First-principles data

Task: estimate the rev-vdW-DF2//r2SCAN+rVV10 result for the etch step (*Si)2(*SiH)SiH + HCl(g) → (*Si)2SiHCl + *SiH2 (HCl breaking the Si-Si dimer bond; biaxially strained by +2%) on Si(100)-(2×1):H with one H per dimer atom (simulation cell of 1.23 nm²) (remark: not checked against measurements).
Answer: adsorption energy of the pre-reaction complex (negative if exothermic) -0.14 eV and E(product) − E(separated reactants) -0.94 eV